DFT results

* rhombohedral TiCo₂PbO₆ in R3: CHGNet 0.3.0 (machine-learned potential) (remark: without LO-TO splitting) top zone-centre optical mode 488 cm-1